compound; symmetry; theory; volume [Å³ per atom]
KLiZnTe2; Cm; PET-OMat-S+D3(BJ) (machine-learned potential); 28.3